the RPA on parting layers (on PBEsol's orbitals, with r2SCAN+D4's spacing and relaxation) predicts that BiCu<sub>2</sub>S<sub>4</sub>Sb [Pmn2<sub>1</sub>] has an ACFDT-RPA exfoliation energy E<sub>exf</sub> of 58.2 meV Å⁻².
the RPA on parting layers (on PBEsol's orbitals, with r2SCAN+rVV10's spacing and relaxation) gives NaPSn [R3m] an ACFDT-RPA exfoliation energy E<sub>exf</sub> of 63.7 meV Å⁻².
the RPA on parting layers (on PBEsol's orbitals, with r2SCAN+D4's spacing and relaxation) gives BiHgO2Cl [P21/m] an ACFDT-RPA exfoliation energy E<sub>exf</sub> of 35.0 meV Å⁻².
the RPA on parting layers (on PBEsol's orbitals, with rev-vdW-DF2's spacing and relaxation) gives β-GaS an ACFDT-RPA exfoliation energy E<sub>exf</sub> of 13.3 meV Å⁻².